{"formula": "α-Al2O3", "sg": "R-3c", "case": "C on O's site next to Ca on Al's site, charge 0, spin 1/2, about C1 symmetry, nucleus: Al with 6 O at 1.84 to 2.02 Å, 2.56 Å from the atom with the most spin", "xc": "r2SCAN on HSE06 geometries", "remark": "this charge is never the stable one", "quadrupole coupling constant C_Q(²⁷Al) [MHz]": 1.91, "Voronoi atomic spin population ρ [electrons]": 0.005}
{"formula": "wurtzite aluminum nitride", "case": "(O_N–Ti_Al) defect complex, charge -1, spin 3/2, about C1 symmetry, nucleus: Al with 4 N at 1.81 to 1.90 Å, 3.2 Å from the atom with the most spin", "xc": "PBEsol on HSE06 geometries", "quadrupole coupling constant C_Q(²⁷Al) [MHz]": -4.69, "Voronoi atomic spin population ρ [electrons]": 0.016}